Q: What does HSE06 give for Si_Ga near the Si₃N₄/GaN heterointerface on the polar faces (Ga-face GaN(0001)/Si₃N₄, interface no. 1, 3.3 Å on the GaN side) (remark: one site in one model; shallow levels aren't counted)?
A: The sole stable charge state within the GaN band gap is 1 e.